DFT results

| crystal | space group | method | formation enthalpy [eV/atom] |
|---|---|---|---|
| O4 Pb1 Ta1 | #9 | r2SCAN+rVV10 | -2.3 |
| Cl6 Cr1 Mn2 | #58 | r2SCAN+U | -1.5 |
| O4 Pa2 S1 | #65 | DFT-r2SCAN | -3.5 |
| Ir1 Mn1 O6 Sr1 | #33 | DFT-r2SCAN | -1.7 |